| compound | symmetry | case | method | activation energy for magnesium migration by the vacancy mechanism along the most favourable path, from a machine-learned interatomic potential [eV] |
|---|---|---|---|---|
| Mg$_4$NiO$_5$ | Fdd2, no. 43 | ion: Mg, by: vacancy, directions: 1 | a learned potential (on structures that it relaxed and DFT didn't) | 0.14 |